Computed values

1. Q³ α-cristobalite SiO2(101) surface (4.9 SiOH nm⁻²), band of the skeletal bend at CH bonded to two C and Ru (mixed with the antisymmetric Ru-C stretch of CH bonded to two C and Ru; the lower in wavenumber of 2 such; 2 modes per cell) at the reacting site before the step O-Ru(C5H5)* + H2O + H2O → O-Ru(OH)* + CpH + H2O (earlier: RuCp2 binds at O-H and loses Cp as CpH), 1.6 nm² cell: DFT (PBEsol) (remark: not checked against measurements) absolute IR intensity A per cell (E-field perpendicular to the surface) 3.2 km/mol